Computed values

- Be1 Os1 Si1 (space group I4mm): r2SCAN hole mass (harmonic mean over directions) 0.298 m_e